According to EAM (force field), TaW3Ni2 (Fmm2) has a bulk modulus of 260 GPa. According to HSE, CuHgNaSSe₃Si (P1) (remark: doubtful) has a hole mass (harmonic mean over directions) of 1.116 m_e. At the GGA-PBEsol level, LiTiPdTl (F-43m) (remark: doubtful) shows a static permittivity of 34.3. According to HSE06+D3(BJ), BiIn₂SbSe₄Te₂ (Cm) (remark: doubtful) has a mean electron mass of 0.23 m_e.